Computed values

In5Al3P2Sb6 [Pm, No. 6] by DFT (LDA) (remark: doubtful: it includes the strain energy of another functional's geometry) → energy of mixing from Al4PSb3 and In4PSb3 in the R3m structure 7.711 meV/atom